Calculated properties

[WC] Mn2PtZn in #123: net magnetic moment μ = 0.00 Bohr magnetons per atom